nitrided SiO2 on Si(110), Si atom (bonded to 1 H at 1.49 Å and 3 Si at 2.34 to 2.37 Å; 0.7 Å into the Si from the interface) in a stack
functional: HSE06 ΔSCF
remark: atoms' shifts narrowly missed their lab check; one small model of the interface; the frozen core made Si's shifts 12% too large in test molecules
Si 2p binding energy shift relative to the average inside the Si layer: -0.06 eV

Cl on O's site in amorphous In-Ga oxide (In:Ga = 1:5), at an O site originally bonded to Ga at 1.84 Å, Ga at 1.84 Å, Ga at 1.92 Å
functional: HSE06 (relaxed in HSE06)
remark: a learned potential made the glass; not checked against measurements; one site in one model; includes a lasting rearrangement of the glass
reaction energy for filling the oxygen vacancy with ½Cl2 (charge state 0 → +1, Fermi level at the CBM, negative if favorable): -1.22 eV
reaction energy for filling the oxygen vacancy with ½Cl2 (charge state +2 → +1, Fermi level at the CBM, negative if favorable): -2.99 eV

4H-silicon carbide (No. 186), Al_C, minimum-energy configuration at every charge state
functional: HSE06
remark: the same atoms are lower as another defect; not checked against measurements
relaxation volume for q = -1, E_F at the VBM: 19.7 Å³
relaxation volume ΔV_rel of the -1 charge state, Fermi energy at the conduction band edge: 19.4 Å³
gradient of formation energy against tensile biaxial strain, (001) plane, charge -1, p-type limit (E_F at VBM): -469 meV/%
formation energy strain slope, uniaxial tension ∥ [100], q = -1, E_F − E_VBM = 0: -186 meV/%

diamond cubic Si (Fd-3m), Se on Si's site next to interstitial O, charge +2, Cs symmetry, local vibrational mode: the highest of 2, an asymmetric Si-O-Si stretch
functional: r²SCAN
Δω_harm (¹⁶O → ¹⁸O at the defect O): -50.6 cm^-1
²⁸Si→³⁰Si isotope shift of the harmonic frequency for one Si atom 1.59 Å from the defect's O: -5.2 cm^-1

bare W(110) versus amorphous Si3N4 with 4.3 NH2 and 4.3 NH per nm², initial uptake of dichlorobis(cyclopentadienyl)hafnium after the inhibitor aniline (100 Pa; a layer with a one-molecule gap in each cell wherever it stays), precursor at 10 Pa
functional: transition-state theory on rev-vdW-DF2//r²SCAN+rVV10 (no better than guessing on published processes)
remark: this method missed its lab check on sticking probabilities; first steps on ideal surfaces, not a film's selectivity; one patch of a glass that a learned potential made; the reference surface relaxed to a lower form; the slab has a lower form; this approach missed its lab check on selectivity; uptake on W(110) may be too high
log10 uptake rate on W(110) minus log10 uptake rate on Si3N4 at 150 °C: 8.1

thermal ALD of Ru on Ru(0001) from Ru(EtCp)2, then N2O, doses: 10 Pa for 2 s then 100 Pa for 10 s, with 5 s purges
functional: a mean-field microkinetic model on optB88-vdW//rev-vdW-DF2 (worse than guessing on published processes)
remark: this model missed its lab check; the model has no sink for the precursor's carbon, so any that stays limits growth; no sign that the precursor is stable
atomic layer deposition window, upper temperature (scanned 50–400 °C): 400 °C

hydroxylated m-HfO2(-111) with 2.3 terminal and 2.3 bridging OH groups per nm², reaction O-H* + TaCl5 → O-TaCl4* + HCl (first ligand exchange), 1.31 nm² surface cell
functional: ωB97M-V//r²SCAN+rVV10
remark: not checked against measurements; other bonds change too
ΔE_ads before reaction (negative if bound): -3.26 eV
reaction energy from separated reactants to separated products: -1.45 eV
product-complex energy relative to the separated reactants (products adsorbed, not yet desorbed): -2.12 eV
desorption energy E_des (gaseous product): 0.67 eV

the gas-phase abstraction Rh(Me-amd)(CO)2 + H → Rh(CH3NC(CH2)NCH3)(CO)2 + H2, Me-amd: N,N'-dimethylacetamidinate
functional: ωB97M-V//ωB97X-D3(BJ)
remark: this method missed its lab check on activation energies
enthalpy of activation at 298 K (doublet pathway, from separated reactants): 32.2 kJ mol⁻¹

anatase cell of 16 TiO2 units with beryllium replacing 1 of the titanium atoms and 2 H in the interstices, stress-free P1 cell, most stable atomic arrangement found, axes from the ideal anatase lattice (a ≤ b), evaluated for a single domain at 0 K with strain clamped
functional: LDA
remark: the same calculation in r2SCAN+rVV10 missed its lab check
b-axis large-signal dielectric constant κ for a ±1 MV/cm field swing: 52.3
field-induced polarization at 1 MV/cm along the b axis, for the stiffer field polarity: 4.43 μC cm⁻²
energy storage density at 1 MV/cm along b, in the stiffer direction: 2.19 J/cm³
induced polarization ΔP at E = 1 MV/cm in the more polarizable sense of b: 4.66 μC cm⁻²
stored energy density ∫E dP from 0 to 1 MV/cm along b, on the softer side of the P–E curve: 2.34 J/cm³

amorphous indium gallium zinc oxide with an atomic ratio of In:Ga:Zn = 1:2:1, Ga atom (bonded to 5 O; 3.82 Å from the defect) at interstitial H (charge +1; as a hydroxyl; nearest metals Ga at 2.4 Å, Ga at 2.4 Å, Ga at 2.7 Å, Ga at 2.8 Å and Ga at 3.2 Å)
functional: HSE06 on r²SCAN geometries
remark: such values missed their lab check; a learned potential made the glass; includes a lasting rearrangement of the glass
nuclear quadrupole coupling constant C_Q of ⁷¹Ga: 17.1 MHz

vacant O site near the junction of GeO2 with the (001) surface of Ge, 4.9 Å from interface 2 in a-GeO2, coordinated by 2 Ge
functional: HSE06
remark: one site in one model; one charge is only metastable; not converged with the cell's size; this method missed its lab check
thermodynamic charge-state transition energy (+2/+1) from the top of the germanium valence band: -0.02 eV
(+2/+1) charge transition level below the CBM of Ge: 0.69 eV
+2/+1 trap level above the valence band edge of amorphous GeO2: 3.29 eV
depth of the (+2/+1) defect level below the conduction band edge of amorphous GeO2: 1.90 eV
thermodynamic charge-state transition energy (+2/0) from the top of the germanium valence band: -0.04 eV
(+2/0) charge transition level below the CBM of Ge: 0.70 eV

the reaction HCOOH* → CHOH* + O* on Rh(111) precovered with 9.9 CO per nm², 1.01 nm² cell
functional: r²SCAN+rVV10//rev-vdW-DF2
remark: not checked against measurements; the slab's lower magnetic state isn't used
reaction energy relative to isolated adsorbed species, without coadsorbate interactions: 0.92 eV

HfO2 in the orthorhombic Pbcn structure with 3.12% Mg on the cation sublattice and 1.56% charge-compensating vacancies on the O sublattice, on a (001) polar-phase template at -3% epitaxial strain, in its own energetically favored orientation, one Hf31MgO63 quasirandom configuration
functional: r²SCAN+rVV10
remark: not checked against measurements
shortest pseudocubic lattice parameter: 4.865 Å
pseudocubic lattice parameter b_pc, with a_pc ≤ b_pc ≤ c_pc: 5.066 Å
length of the longest pseudocubic cell edge: 5.786 Å

amorphous In-Ga-Zn oxide (In:Ga:Zn = 1:3:6), O atom (bonded to 1 In and 3 Zn; 2.99 Å from the defect) at an O vacancy holding one H (charge -1; as H on metal; the missing O was bonded to 1 Ga and 3 Zn; nearest metals Zn at 1.4 Å, Zn at 1.4 Å, Zn at 1.6 Å, Zn at 3.4 Å and Zn at 3.4 Å)
functional: r²SCAN
remark: not checked against measurements; a learned potential made the glass; metals trap two of the electrons, and in HSE06 such forms are almost never as stable as charge +1; without the cell's charged background, about 0.2 eV higher per unit of positive charge; with the core hole its sign may differ
initial-state O 1s binding energy relative to the average for oxygen in the defect-free film: -0.26 eV
ΔE_B(O 1s, initial state) with respect to the same site in the defect-free cell: -0.46 eV

La2PBr2 (No. 164), structure optimized with r2SCAN
functional: PBEsol + Boltzmann transport with a constant mean free path
remark: the same calculation in r2SCAN missed its lab check; without dispersion, so weakly bound layers or chains may lie too far apart; so anisotropic that a polycrystal's value can lie far from the mean; numerically unsure, as it hardly conducts in one direction
295 K ordinary Hall coeff. (low field, B along a, − for electrons, + for holes): -4.47 ×10⁻¹⁰ m³/C
low-field ordinary Hall coefficient R_H at 295 K for B ∥ c: -9.05 ×10⁻¹⁰ m³/C
directionally averaged low-field Hall coefficient R_0 at T = 295 K: -6.00 ×10⁻¹⁰ m³/C

the gas-phase dissociative ionization e⁻ + MgCpBr → MgBr + Cp⁺ + 2 e⁻
functional: PBE0-D3(BJ)//ωB97X-D3(BJ)
remark: not checked against measurements
minimum energy thermochemically required for the reaction at 0 K: 11.70 eV